DFT (PBEsol) run on Cs4Cl3Br [I4/mmm] finished: formation energy = -2.00 eV/atom
DFT (PBEsol) run on Ca4HfNb3N8 [R-3m], neutral H interstitial, 32-atom cell finished: density of states within about 0.4 eV of the Fermi level = 0.261 states/eV per atom
DFT (PBEsol) run on ilmenite-type zinc metatitanate, magnesium substituting for titanium, 1 in every 8 substituted finished: substitution energy = 6.05 eV
r2SCAN+D3(BJ)-ATM+SOC run on NbS (niobium monosulfide) [P-3m1], indium substituting for niobium, 1 in every 18 substituted finished: density of states within about 0.4 eV of the Fermi level = 0.557 states/eV per atom
r2SCAN meta-GGA run on Zr6RhAs2 [P31m] finished: lattice constant a = 7.590 Å, lattice constant c = 3.604 Å
HSE06 hybrid DFT run on Pt2NiCu3 [C2/m], (110)-oriented surface, slab thickness = 10.1 Å (remark: doubtful: it includes the strain energy of another functional's geometry) finished: surface energy = 2.04 J/m2
r2SCAN meta-GGA run on Ti4Nb3 [P21/m] finished: lattice constant a = 7.316 Å, lattice constant b = 4.501 Å, lattice constant c = 8.106 Å
r2SCAN meta-GGA run on cubic BaZrO3 [Pm-3m], Rh substituting for Zr, 1 in 7 finished: net spin moment of the cell = 1 μB, largest spin moment on one atom = 0.661 μB
DFT (PBEsol) run on Zr2FePtAs2 [I-42d] finished: volume = 17.7 Å³/atom
r2SCAN meta-GGA run on Ti3As [I-4] finished: lattice constant a = 10.16 Å, lattice constant c = 5.072 Å
HSE06 hybrid DFT run on La3Zn2Al [P4/mmm], (110) surface, 5.2 Å film finished: theoretical band gap = 0.00 eV
WC run on WMoGeSi3 [P4mm], indium substituting for silicon (next to 1 Ge, 4 Mo, 4 Si and 1 W), 8.33% In doping, +0.75% biaxial strain in the (001) plane finished: density of states within about 0.4 eV of the Fermi level = 0.230 states/eV per atom
HSE06 hybrid DFT run on TlSn2Br5 [Fmmm], germanium substituting for tin, 1 in every 8 substituted (remark: doubtful: the cells may differ in a second way, such as a distortion that only some of them made, so their differences needn't come from the stated change) finished: theoretical widest gap near the Fermi level = 3.255 eV, theoretical gap between filled and empty levels = 3.255 eV
WC run on 4H-NbSe2 [P-6m2] finished: density of states within about 0.4 eV of the Fermi level = 0.741 states/eV per atom
v2-sregTM run on Mo2PtC [P-3m1], (10-10)-oriented surface, slab thickness = 10.0 Å finished: density of states within about 0.2 eV of the Fermi level = 0.692 states/eV per atom
r2SCAN+rVV10 run on CdSiP2 [I-42d], Ge substituting for Cd, 1 in 10 finished: substitution energy = 1.99 eV